DFT results

| crystal | case | method | remark | shortest bond from adsorbate Cl to surface La [Å] | shortest bond from adsorbate H to surface La [Å] | shortest bond from adsorbate Si to surface O [Å] | largest change in Si-Cl bond length on adsorption [Å] | largest change in Si-H bond length on adsorption [Å] |
|---|---|---|---|---|---|---|---|---|
| SiH2Cl2 on clean hexagonal La2O3(0001) | adsorbed as the whole molecule, 0.83 per square nanometre | r2SCAN+rVV10 | at best metastable, as a reacted form is lower in r2SCAN+rVV10 | 3.02 | 2.55 | 1.74 | 0.134 | 0.043 |